Crystal & Case & Method & Remark & Result \\
\hline
α-cristobalite SiO$_{2}$(101) slab with 4.9 single Si–OH groups per square nanometer of surface & reaction In-O-H* + GaMe3 → In-O-GaMe2* + CH4 (next cycle's ligand exchange; following O-H* + InMe3 → O-InMe2* + CH4 and then O-InMe2* + H2O → O-InMe(OH)* + CH4 and then O-InMe(OH)* + H2O → O-In(OH)2* + CH4; the grafted In is bonded to one O and one OH of the surface), 1.63 nm² cell & r2SCAN+rVV10 & the saddle covers only a later part of the step; the starting surface has a lower form; charges from the smooth valence density & net Bader charge of the reacting O at the TS -1.26 e; net Bader charge of the reacting H at the TS 0.45 e; net Bader charge of the reacting Ga at the TS 1.47 e; net Bader charge of the reacting C at the TS -0.28 e \\
4H-SiC(0001) with one OH group on each top-layer Si & reaction O-H* + InMe3 → O-InMe2* + CH4 (first ligand exchange), 0.98 nm² cell & r2SCAN+rVV10 & on the hexagonally stacked one of this polytype's two terraces; charges from the smooth valence density & net Bader charge of the reacting O at the TS -1.50 e; net Bader charge of the reacting H at the TS 0.55 e; net Bader charge of the reacting In at the TS 1.40 e; net Bader charge of the reacting C at the TS -0.44 e \\